{"compound": "SnAg2BaSe4", "space_group": "I222, no. 23", "system": "-1.5% uniaxial strain along [001]", "method": "GGA-PBE", "strain energy per atom [meV atom⁻¹]": 0.580, "stress along the uniaxial loading direction (positive for tension) [GPa]": -0.400}
{"compound": "ZnMgO2", "space_group": "Pmc21, no. 26", "system": "-0.8% uniaxial strain along [100]", "method": "DFT-LDA", "strain energy per atom [meV atom⁻¹]": 0.294, "stress along the uniaxial loading direction (positive for tension) [GPa]": -1.009}
{"compound": "MoW7", "space_group": "C2/m, no. 12", "system": "+1.5% biaxial strain in the (001) plane, other dimensions held", "method": "GFN1-xTB (tight binding)", "strain energy per atom [meV atom⁻¹]": 13.44, "mean in-plane stress (negative in compression) [GPa]": 7.802}
{"compound": "WHf4C5", "space_group": "R-3m, no. 166", "system": "+0.8% uniaxial strain along [0001]", "method": "PET-MAD-S 1.6 (machine-learned potential)", "strain energy per atom [meV atom⁻¹]": 0.830, "stress along the uniaxial loading direction (positive for tension) [GPa]": 2.845}
{"compound": "hexagonal close-packed Ir", "system": "-1% biaxial strain in the (0001) plane", "method": "PET-MAD-S 1.6 (machine-learned potential)", "strain energy per atom [meV atom⁻¹]": 5.077, "mean in-plane stress (negative in compression) [GPa]": -5.871}
{"compound": "YSc2In2N5", "space_group": "Cm", "system": "-1% biaxial strain in the (001) plane", "method": "MACE-MPA-0 (machine-learned potential)", "strain energy per atom [meV atom⁻¹]": 2.661, "mean in-plane stress (negative in compression) [GPa]": -3.434}
{"compound": "2H-Ge", "system": "+2.4% biaxial strain in the (0001) plane", "method": "Tersoff (force field)", "strain energy per atom [meV atom⁻¹]": 14.26, "mean in-plane stress (negative in compression) [GPa]": 4.032}
{"compound": "CdHgSeTe", "space_group": "P3m1", "system": "-3% biaxial strain in the (0001) plane, other dimensions held", "method": "SevenNet-l3i5 (machine-learned potential)", "strain energy per atom [meV atom⁻¹]": 16.51, "mean in-plane stress (negative in compression) [GPa]": -2.780}
{"compound": "MoWSe3Te", "space_group": "P3m1, no. 156", "system": "+2% biaxial strain in the (0001) plane, other dimensions held", "method": "PBE+D3(BJ)", "strain energy per atom [meV atom⁻¹]": 10.14, "mean in-plane stress (negative in compression) [GPa]": 3.944}
{"compound": "GaAlN2", "space_group": "P3m1", "system": "-1.5% biaxial strain in the (0001) plane", "method": "PET-OMAD-S (machine-learned potential)", "strain energy per atom [meV atom⁻¹]": 6.765, "mean in-plane stress (negative in compression) [GPa]": -6.735}
{"compound": "Ta2ScLuO8", "space_group": "P2, no. 3", "system": "-1.5% biaxial strain in the (001) plane", "method": "GGA-PBEsol", "strain energy per atom [meV atom⁻¹]": 5.219, "mean in-plane stress (negative in compression) [GPa]": -4.459}
{"compound": "AlGaIn2Se6", "space_group": "R3, no. 146", "system": "+2% uniaxial strain along [0001]", "method": "r²SCAN", "strain energy per atom [meV atom⁻¹]": 2.830, "stress along the uniaxial loading direction (positive for tension) [GPa]": 1.945}
{"compound": "NiCoF4", "space_group": "Cmmm, no. 65", "system": "+2.4% biaxial strain in the (001) plane", "method": "MACE-MPA-0 (machine-learned potential)", "strain energy per atom [meV atom⁻¹]": 5.800, "mean in-plane stress (negative in compression) [GPa]": 3.143}
{"compound": "LaAsTe3", "space_group": "P21/m, no. 11", "system": "-1.5% uniaxial strain along [100]", "method": "DFT-LDA", "strain energy per atom [meV atom⁻¹]": 2.346, "stress along the uniaxial loading direction (positive for tension) [GPa]": -1.745}
{"compound": "Ge5Si", "space_group": "Imm2, no. 44", "system": "-3% uniaxial strain along [100], other dimensions held", "method": "GFN1-xTB (tight binding)", "strain energy per atom [meV atom⁻¹]": 9.074, "stress along the uniaxial loading direction (positive for tension) [GPa]": -4.140}
{"compound": "rutile VO2", "system": "+2.4% biaxial strain in the (001) plane, other dimensions held", "method": "MACE-MPA-0 (machine-learned potential)", "strain energy per atom [meV atom⁻¹]": 13.03, "mean in-plane stress (negative in compression) [GPa]": 6.392}
{"compound": "LuGaO3", "space_group": "P63/mmc", "system": "-3.6% uniaxial strain along [1-100]", "method": "MACE-MPA-0+D3(BJ) (machine-learned potential)", "strain energy per atom [meV atom⁻¹]": 7.885, "stress along the uniaxial loading direction (positive for tension) [GPa]": -5.819}
{"compound": "RhAuPb4", "space_group": "I422", "system": "+0.8% uniaxial strain along [110]", "method": "PET-OMAD-S (machine-learned potential)", "strain energy per atom [meV atom⁻¹]": 0.292, "stress along the uniaxial loading direction (positive for tension) [GPa]": 0.504}
{"compound": "Ga3In2Sb5", "space_group": "R3m, no. 160", "system": "+2% biaxial strain in the (0001) plane, other dimensions held", "method": "SevenNet-l3i5 (machine-learned potential)", "strain energy per atom [meV atom⁻¹]": 6.118, "mean in-plane stress (negative in compression) [GPa]": 1.481}
{"compound": "cubic TiBaO3", "space_group": "Pm-3m, no. 221", "system": "-1.2% uniaxial strain along [111]", "method": "GGA-PBEsol", "strain energy per atom [meV atom⁻¹]": 1.711, "stress along the uniaxial loading direction (positive for tension) [GPa]": -3.758}
{"compound": "InAlP2", "space_group": "P-4m2", "system": "+0.5% biaxial strain in the (001) plane", "method": "GFN1-xTB (tight binding)", "strain energy per atom [meV atom⁻¹]": 0.314, "mean in-plane stress (negative in compression) [GPa]": 0.418}
{"compound": "ZrTa4W3C8", "space_group": "R3m", "system": "-1.6% biaxial strain in the (0001) plane", "method": "PET-MAD-S 1.6 (machine-learned potential)", "strain energy per atom [meV atom⁻¹]": 8.004, "mean in-plane stress (negative in compression) [GPa]": -7.118}
{"compound": "GeSiO4", "space_group": "P321", "system": "+1% uniaxial strain along [0001]", "method": "rigid-ion Morse (force field)", "strain energy per atom [meV atom⁻¹]": 0.964, "stress along the uniaxial loading direction (positive for tension) [GPa]": 1.702}
{"compound": "Pt2Mo-type VNi2", "space_group": "Immm", "system": "-1.5% biaxial strain in the (100) plane", "method": "MEAM (force field)", "remark": "doubtful: it relaxed to a cell whose proportions differ from the given one's by over 8%", "strain energy per atom [meV atom⁻¹]": 6.935, "mean in-plane stress (negative in compression) [GPa]": -6.128}